{"compound": "zinc-blende GaAs", "space_group": "F-43m", "system": "Cu on Ga's site next to O on As's site, charge -1", "method": "DFT-r2SCAN", "remark": "such values missed their lab check, which had only other elements; one k-point can split like atoms by about 0.3 eV", "initial-state EB(defective) − EB(pristine) for Ga 2p, averaged over 3 atoms 2.8 Å from the defect center [eV]": 0.42, "initial-state EB(defective) − EB(pristine) for Ga 2p, averaged over 2 atoms 4.2 Å from the defect center [eV]": -0.40, "initial-state EB(defective) − EB(pristine) for Ga 2p, averaged over 3 atoms 5.1 Å from the defect center [eV]": -0.37}
{"compound": "wurtzite GaN", "space_group": "P63mc", "system": "Ca on Ga's site next to interstitial Be, charge +1", "method": "DFT-r2SCAN", "remark": "such values missed their lab check, which had only other elements", "initial-state EB(defective) − EB(pristine) for Ga 2p, averaged over 2 atoms 2.0 Å from the defect center [eV]": 0.97, "Ga 2p EB(defective) − EB(pristine) in the initial-state picture for an atom 2.2 Å from the defect centre [eV]": 0.63, "initial-state EB(defective) − EB(pristine) for Ga 2p, averaged over 2 atoms 3.8 Å from the defect center [eV]": 0.77, "Ga 2p EB(defective) − EB(pristine) in the initial-state picture for an atom 3.9 Å from the defect centre [eV]": 1.13}